First-principles data

mBJ run on monoclinic ordered Mg0.75Hg0.25O (space group C2/m) finished: electron effective mass = 0.39 electron masses
TM run on monoclinic Ga2SSe2 (space group Cm) (remark: doubtful: the cell isn't fully relaxed) finished: electron effective mass = 0.18 electron masses
GGA-PBEsol run on monoclinic Au3O6ScY2 (space group C2/m) (remark: doubtful) finished: electron effective mass = 0.37 electron masses
r²SCAN run on monoclinic LuNbSe4 (space group P2/c) finished: electron effective mass = 1.12 electron masses
N12-SX run on KLiMgTe2 (space group I-4m2) finished: electron effective mass = 0.22 electron masses
r²SCAN run on monoclinic K2SnTe4Zn2 (space group C2/m) (remark: doubtful) finished: electron effective mass = 0.39 electron masses
optB86b-vdW run on tetragonal Ca5OSe4 (space group I-4m2) finished: electron effective mass = 0.34 electron masses
r2SCAN-L run on Ti2Fe3P2 (space group R3m) (remark: doubtful) finished: electron effective mass = 3.25 electron masses
r2SCAN+SOC run on trigonal As2Na2Th (space group P-3m1) finished: electron effective mass = 0.64 electron masses
WC run on NbRhSi (space group F-43m) finished: electron effective mass = 0.17 electron masses
TASK run on rhombohedral tin(IV) nitride (space group R-3m) (remark: doubtful) finished: electron effective mass = 0.11 electron masses
r2SCAN+rVV10 run on Zr2Pd2AlSb (space group I-42d) (remark: doubtful) finished: electron effective mass = 0.61 electron masses
GGA-PBEsol run on trigonal BaHMgSb (space group P3m1) finished: electron effective mass = 0.26 electron masses
BEEF-vdW run on tetragonal CuGaMg2Se4 (space group I-42m) finished: electron effective mass = 0.14 electron masses
mTASK run on CuGeNO (space group Pmmn) finished: electron effective mass = 0.31 electron masses
r²SCAN run on cubic AlCa2O6V (space group Fm-3m) (remark: doubtful) finished: electron effective mass = 1.27 electron masses
r²SCAN run on monoclinic GaGe2O7Sc (space group C2) finished: electron effective mass = 0.39 electron masses
GGA-PBEsol run on hexagonal BrF2Na (space group P63/mmc) finished: electron effective mass = 0.81 electron masses
GGA-PBEsol run on ScCoH6 (space group R-3m) (remark: doubtful: the gap is so narrow that the bands may be inverted) finished: electron effective mass = 0.87 electron masses
GGA-PBEsol run on monoclinic Al4As3In2PSb2 (space group C2) finished: electron effective mass = 0.07 electron masses
TASK run on AgTlGeBr6 (space group P312) finished: electron effective mass = 1.24 electron masses
rVV10 run on monoclinic Br2ClI (space group C2/m) finished: electron effective mass = 1.72 electron masses
GGA-PBEsol run on CsRbIn2O2 (space group Cm) finished: electron effective mass = 0.41 electron masses
GGA-PBEsol run on orthorhombic ordered Hg0.25Zn0.75Se0.25S0.75 (space group Pmm2) finished: electron effective mass = 0.11 electron masses
GGA-PBEsol run on rhombohedral BBe2F2FrO3 (space group R32) finished: electron effective mass = 0.44 electron masses
GGA-PBEsol run on tetragonal ordered MgSe0.4Te0.6 (space group I-4m2) finished: electron effective mass = 0.18 electron masses
AM05 run on monoclinic ordered Sr0.5Ca0.5Al2O4 (space group Pm) (remark: doubtful) finished: electron effective mass = 0.45 electron masses
GGA-PBEsol run on Ga2BP3 (space group Imm2) finished: electron effective mass = 0.33 electron masses
r²SCAN run on monoclinic Ba2PbS3SrTe (space group Pm) (remark: doubtful) finished: electron effective mass = 0.52 electron masses
optB88-vdW run on triclinic CaO3SeW (space group P1) finished: electron effective mass = 2.27 electron masses
OFR2 run on tetragonal AgAlHg2S4 (space group I-42m) finished: electron effective mass = 0.11 electron masses
GGA-PBEsol run on triclinic BrCdF5KSb (space group P1) finished: electron effective mass = 1.29 electron masses